Calculated properties

We ran DD-r2SCANH with spin-orbit coupling on Cu2MgSnS4 [#31] and found that its calculated band gap is 1.6 eV. Experiment gives Cu2MgSnS4 (I-42m) a band gap of 1.6 eV.
When CaZnO2 [#62] is calculated with G0W0 with spin-orbit coupling, the calculated band gap is 4.3 eV.
When RuSi2 [Cmce] is calculated with DFT-r2SCAN, the density is 6.25 g/cm³, the energy above competing phases is -46 meV/atom and the cohesive energy is 5.77 eV/atom.
We ran DFT-r2SCAN on Li4Zr3O8 [#13] and found that its net magnetic moment is 0.0 μB/atom.
When MgCd3Se4 [#215] is calculated with DFT-HSE06, the formation energy is -0.9 eV/atom.
We ran DFT-r2SCAN on a (0001)-oriented MgSiO3 ilmenite surface and found that its surface energy is 1.2 J/m2.
We ran DFT-r2SCAN on a (10-11)-oriented MgCo6Ge6 surface [#191] (nonmagnetic calculation) and found that its surface energy is 1.5 J/m2.
When the (1-11) surface of Be8Cd8Sn16SbP31 [P1] is calculated with DFT-r2SCAN (remark: may be polar), the surface energy is 0.8 J/m2.
When the (111) surface of AuZnGa [F-43m] is calculated with RPBE (remark: relaxed again to a volume 8% larger than its try's), the adsorption energy of H by RPBE is 0.23 eV.
We ran DFT-HSE06 on Ba3Y2O6 [#139] and found that its calculated band gap is 4.0 eV.
When BeSiAsP [#9] (start: r²SCAN) is calculated with G0W0 from r2SCAN, the least direct gap by G0W0 from r2SCAN is 1.98 eV and the excess of the least direct gap over the band gap by G0W0 from r2SCAN is 0.00 eV.
When a dilute Sn solute in Ti5N2 [C2/c] is calculated with DFT-r2SCAN, the heat of solution of Sn is 1.54 eV, the heat of solution of Sn at saturation is 2.86 eV and the change of volume by one atom of Sn is 4.1 Å³.